Computed values

DFT (LDA) gives monoclinic (P21/c) ZrO2 with Mg on 6.25% of the cation sites and W on 6.25% of the cation sites (stress-free, one quasi-random Zr28Mg2W2O64 cell) (remark: not checked against measurements) an energy relative to the polar Pca21 phase of -34.0 meV per formula unit.
DFT (LDA) gives Hf0.75Zr0.25O2 + 6.25 at.% Gd (cation basis), orthorhombic Pbca, antipolar, with 1.56% of O sites empty to balance the dopant charge (zero pressure, one Hf23Zr7Gd2O63 SQS) (remark: not checked against measurements) an energy relative to the polar Pca21 phase of -9.8 meV per formula unit.
HSE06 on r2SCAN+rVV10 geometries gives monoclinic HfO2, space group P21/c, with Sc on 12.5% and Mo on 6.25% of cation sites (zero pressure, one Hf26Sc4Mo2O64 SQS) (remark: not checked against measurements) an energy relative to the polar Pca21 phase of -66.5 meV per formula unit.
r2SCAN+rVV10 predicts that Sc/P co-doped tetragonal HfO2 (P42/nmc) with 3.12% Sc and 3.12% P on the cation sites (zero pressure, one Hf30ScPO64 SQS) (remark: this method missed its lab check) has an energy relative to the polar Pca21 phase of -2.5 meV per formula unit.
DFT-PBEsol gives monoclinic ZrO2, space group P21/c, with Ca on 6.25% and Ta on 12.5% of cation sites (zero pressure, one Zr26Ta4Ca2O64 SQS) (remark: not checked against measurements) an energy relative to the polar Pca21 phase of -63.3 meV per formula unit.
DFT-PBEsol gives P42/nmc tetragonal Hf0.5Zr0.5O2:(Y,F), Y on 12.5% of cation sites, F on 6.25% of anion sites (zero pressure, one Hf14Zr14Y4O60F4 SQS) (remark: the same calculation in r2SCAN+rVV10 missed its lab check; the tetragonal cell has distorted in this method) an energy relative to the polar Pca21 phase of 23.9 meV per formula unit.
DFT (LDA) predicts that Al,V co-doped antipolar orthorhombic Pbca Hf0.5Zr0.5O2 with 9.38% Al and 9.38% V on the cation sites (zero pressure, one Hf13Zr13Al3V3O64 SQS) (remark: not checked against measurements) has an energy relative to the polar Pca21 phase of 26.6 meV per formula unit.
DFT-r2SCAN predicts that monoclinic (P21/c) HfO2 with La on 3.12% of the cation sites, Y on 3.12% of the cation sites and compensating vacancies on 1.56% of the O sites (stress-free, one quasi-random Hf30LaYO63 cell) (remark: not checked against measurements) has an energy relative to the polar Pca21 phase of -41.7 meV per formula unit.
DFT-r2SCAN predicts that antipolar orthorhombic (Pbca) HfO2 with Ca on 3.12% of the cation sites, compensating vacancies on 1.56% of the O sites and uncompensated vacancies on 3.12% of the O sites (stress-free, one quasi-random Hf31CaO61 cell) (remark: not checked against measurements) has an energy relative to the polar Pca21 phase of -11.6 meV per formula unit.
DFT (LDA) predicts that P42/nmc tetragonal ZrO2:(La,Cl), La on 6.25% of cation sites, Cl on 3.12% of anion sites (zero pressure, one Zr30La2O62Cl2 SQS) (remark: the same calculation in r2SCAN+rVV10 missed its lab check; the tetragonal cell is distorted, and is tetragonal only on average) has an energy relative to the polar Pca21 phase of 8.3 meV per formula unit.